Computed values

According to HSE12s, the monoclinic Mg<sub>3</sub>Rh<sub>2</sub>Zn<sub>4</sub> (100) surface (space group C2/m, No. 12) (4.2 Å film) has an electron work function of 4.0 eV.
According to vdW-DF-C09, the (10-10) surface of ScZn2 (space group P63/mmc) (9.0 Å film) has an electron work function of 2.6 eV.